formula & space group & system & functional & defect formation energy [eV] \\
\hline
TiSiO4 & C2/m & neutral Ti vacancy, 36-atom cell, from the pure elements & r²SCAN & 13.1 \\
MgZnO2 & P3m1 & neutral O vacancy (site 6 of 6), 36-atom cell, from the pure elements & PBEsol & 3.9 \\